SiH2Cl2 adsorbed on a β-Si3N4(0001) surface terminated with 6.0 NH2 nm⁻² and 6.0 NH nm⁻², not dissociated, surface concentration 0.67E14 cm-2; r2SCAN+rVV10 (remark: not checked against measurements); adsorption energy (negative if bound) -0.57 eV
SiMe3F adsorbed on bare α-Al2O3(0001), not dissociated, surface concentration 0.73E14 cm-2; HSE06-D3//r2SCAN+rVV10 (remark: not checked against measurements; at best metastable, as a reacted form is lower in r2SCAN+rVV10); adsorption energy (negative if bound) -1.51 eV
SiH(NMe2)3 adsorbed on α-cristobalite SiO2(101) with 2.4 OSiMe3 and 2.4 OH per nm², coverage 0.61 per nm², intact; rev-vdW-DF2//r2SCAN+rVV10 (remark: not checked against measurements; distant slab atoms move, so it may depend on the cell's size; one of several forms of this termination); adsorption energy (negative if bound) -0.61 eV
benzaldehyde adsorbed on bare W(110), not dissociated, surface concentration 0.88E14 cm-2; vdW-DF2 (remark: the same calculation in r2SCAN+rVV10 missed its lab check); adsorption energy (negative if bound) -1.88 eV
SiH2(NHtBu)2 adsorbed on bare NiSi(010), in the setting Pnma, whose b is the shortest axis, not dissociated, surface concentration 0.44E14 cm-2; vdW-DF2 (remark: not checked against measurements; the thin slab distorts; the surface is metastable, as it has a lower form); adsorption energy (negative if bound) -0.48 eV
SiH4 on N(CH3)2-precovered Mo(110) (2.7 N(CH3)2/nm²), slab area 1.12 × 10⁻¹⁴ cm² per cell; r2SCAN+rVV10//rev-vdW-DF2 (remark: the same calculation in rev-vdW-DF2 missed its lab check on clean surfaces; the layer rearranges into a higher form than its reference, and a lower one may exist; an adsorbed state may be short-lived; it may split as it lands); adsorption energy (negative if bound) -2.67 eV; change in adsorption energy from the clean surface (positive if weaker) 0.11 eV
1,2,4-triazole adsorbed on bare Cu(111), not dissociated, surface concentration 1.14E14 cm-2; vdW-DF2 (remark: the same calculation in r2SCAN+rVV10 missed its lab check); adsorption energy (negative if bound) -0.55 eV
TaCl5/hydroxylated bixbyite Y2O3(111), bridging OH density 3.1 nm⁻², not dissociated, surface concentration 0.52E14 cm-2; RPBE-D3//r2SCAN+rVV10 (remark: not checked against measurements; at best metastable, as a reacted form is lower in r2SCAN+rVV10; a bond of the surface opens); adsorption energy (negative if bound) -3.51 eV
Ru(10-15) with adsorbed CH3C(CH2)OH; RPBE//rev-vdW-DF2 (remark: the same calculation in rev-vdW-DF2 missed its lab check); adsorption energy (negative if bound) -0.87 eV; formation energy (against CH4(g), H2O(g) and H2(g)) 2.85 eV
atomic Cl adsorbed on bare tetragonal SrTiO3(001), TiO2-ended, surface coverage 0.83 /nm²; RPBE-D3//r2SCAN+rVV10 (remark: not checked against measurements; a self-trapped state could be lower; the gap nearly closes, so it's sensitive to the cell and method; the real surface's reconstruction is left out); adsorption energy (negative if bound) -1.95 eV; adsorption energy (against half a free Cl2 molecule) -0.66 eV
tBuOH adsorbed on TiN(111), with a full layer of NH in the places of the next N, not dissociated, surface concentration 1.08E14 cm-2; rev-vdW-DF2 (remark: not checked against measurements; an idealized termination); adsorption energy (negative if bound) -0.47 eV
HI/β-Mo2N(001) (mixed Mo/N termination); rev-vdW-DF2 (remark: this method missed its lab check); adsorption energy (negative if bound) -0.82 eV
Ta(N(CH3)2)5 adsorbed on Si-terminated TaSi2(10-12); optB88-vdW//rev-vdW-DF2 (remark: the same calculation in rev-vdW-DF2 missed its lab check); adsorption energy (negative if bound) -1.19 eV; formation energy (against Ta(s), CH4(g), NH3(g) and H2(g)) 6.84 eV
C2H4 on Al/Sc-terminated Al3Sc(111) in the presence of preadsorbed nitrogen (13.8 × 10¹⁴ atoms/cm²), slab area 1.16 × 10⁻¹⁴ cm² per cell; optB88-vdW//rev-vdW-DF2 (remark: the same calculation in rev-vdW-DF2 missed its lab check on clean surfaces; the surface itself rearranges; the layer rearranges into a lower form than its reference; the layer is metastable); adsorption energy (negative if bound) -1.58 eV; change in adsorption energy from the clean surface (positive if weaker) -0.62 eV
ZrCl4 adsorbed on Si(100)-(2×1), with one H on each dimer atom, coverage 0.85 per nm², intact; rev-vdW-DF2//r2SCAN+rVV10 (remark: not checked against measurements); adsorption energy (negative if bound) -0.44 eV
HI on clean Ir(111), not dissociated, surface concentration 0.98E14 cm-2; r2SCAN+rVV10 (remark: this method missed its lab check; at best metastable, as a reacted form is lower in r2SCAN+rVV10); adsorption energy (negative if bound) -0.78 eV